DFT results

Formula, Space group, Functional, E_f [eV atom⁻¹]
RhCo₂Ni₂Al₅, "P4/mmm, no. 123", PBEsol, -0.72
ordered In₀.₂Al₀.₈As₀.₂Sb₀.₄P₀.₄, "Imm2, no. 44", PBEsol, -0.27